Computed values

| Compound | Space group | System | Functional | Remark | Result |
|---|---|---|---|---|---|
| tetragonal NiCo2IrGe2 | #115 | - | DFT-PBE | - | atomic volume 13.6 Å3/atom |
| monoclinic CoMn2Li2O8 | #12 | +1% biaxial strain in the (001) plane | DFT-PBEsol | doubtful | atomic volume 10.1 Å3/atom |
| In2Ga5P2Sb5 | Cm | - | PET-OMAD-S (machine-learned potential) | - | bulk modulus B_0 51 GPa |
| tetragonal CsReO4 | I41/amd | - | DFT-PBE | doubtful | directional harmonic mean hole mass ⟨1/m_h*⟩⁻¹ 4.247 m_0 |
| tetragonal ZnCdMg2O4 | #99 | - | DFT-PBEsol | - | ΔE_f -1.92 eV/atom |
| ZrSiC2 | P3m1 | P3m1 order with 25% unlike pairs | DFT-PBE | - | calculated band-gap energy 0.76 eV |
| trigonal ordered Ge0.75Si0.25 | #156 | -1.5% uniaxial strain along [0001], other dimensions held | DFT-PBEsol | - | mean nearest-neighbour distance 2.400 Å; shortest center-to-vertex distance in the Si coordination polyhedron 2.387 Å; longest Si–X distance (X = first-shell neighbor) 2.402 Å |
| Sc2I3Br3 | R3 | - | PBE+D3(BJ) | - | calculated minimum direct energy gap 2.340 eV |
| tetragonal TeBr2 | #136 | on the lattice of TeI2 | r2SCAN+D3(BJ) | - | calculated minimum direct energy gap 0.528 eV |
| trigonal Co8MoNbTa2 | #156 | +2.4% biaxial strain in the (0001) plane | PET-OMat-S (machine-learned potential) | - | E(ε) − E(0) 16.81 meV/atom; average in-plane normal stress (+ tensile, − compressive) 8.459 GPa |
| hexagonal MoNbS4 | #187 | +3% biaxial strain in the (0001) plane | r2SCAN+D3(BJ)-ATM | - | atomic volume 19.9 Å3/atom |
| monoclinic AlGaInP3 | #8 | at 4 GPa | DFT-r2SCAN | - | atomic volume 21.2 Å3/atom |
| hexagonal Ca2AsBr | #187 | - | PET-OMat-S (machine-learned potential) | - | atomic volume 33.6 Å3/atom |
| Pb2HfTiSe6 | Pmm2 | - | DFT-r2SCAN | doubtful | directional harmonic mean hole mass ⟨1/m_h*⟩⁻¹ 0.457 m_0 |
| Ca3SnI8 | P3m1 | - | LDA (VWN) | - | calculated minimum direct energy gap 2.110 eV |
| rhombohedral Ga3AlSbP3 | #160 | - | PET-OMAD-S (machine-learned potential) | - | bulk modulus B_0 70 GPa |
| Li2TaNbO6 | Amm2 | at 10 GPa | DFT-PBEsol | - | calculated minimum direct energy gap 3.383 eV |
| tetragonal Lu2MgO4 | #139 | - | TASK | - | directional harmonic mean hole mass ⟨1/m_h*⟩⁻¹ 1.468 m_0 |
| rhombohedral RhNiCa3O6 | #167 | - | DFT-r2SCAN | - | maximum atom-resolved spin moment 1.560 μB |
| orthorhombic Ni2CoTiSi8 | #65 | - | DFT-PBEsol | - | unit-cell edge length a 7.214 Å; lattice parameter b 12.39 Å; length of lattice vector c 3.696 Å; ρ_calc 4.514 g/cm³; mean nearest-neighbour distance 2.339 Å |
| monoclinic SnGeSiSe6 | #3 | +1.6% biaxial strain in the (100) plane | DFT-PBEsol | - | unit-cell edge length a 6.767 Å; lattice parameter b 7.714 Å; length of lattice vector c 7.071 Å; ρ_calc 3.585 g/cm³; mean nearest-neighbour distance 2.357 Å; shortest center-to-vertex distance in the Ge coordination polyhedron 2.385 Å |
| tetragonal ordered Ge0.25Si0.75O2 | #115 | - | HSE06@PBE | - | calculated minimum direct energy gap 6.575 eV |
| Al2PAs | Cm | - | DFT-r2SCAN | - | atomic volume 21.6 Å3/atom |
| rhombohedral Pt3CoTiSi10 | #160 | - | DFT-r2SCAN | - | density of states N(E) averaged over approximately E_F ± 0.4 eV 0.267 states/eV per atom |